DFT results

| crystal | space group | system | functional | remark | result |
|---|---|---|---|---|---|
| Sb2Se3 | - | Sn substituting for Sb in a sheet, 1 in 14 | DFT (PBE) | doubtful | total spin moment per cell 0.953 μB |
| NiBrI | R3m | - | PBE+D3(BJ) | - | largest single-site spin moment (m_max) 1.258 μB |
| Heusler InMnNi2 | - | (110) surface plane, d_slab = 6.4 Å | DFT (LDA) | - | E_vac − EF 4.6 eV |
| Cu2SO4 (copper(I) sulfate) | Fddd, orthorhombic | two-dimensional crystal, 3L | rVV10 | - | mh* (harmonic average over directions) 6.144 m_e |